Computed values

[DFT-HSE06] Co2MnNa3O6 (#12): calculated band gap = 2.8 eV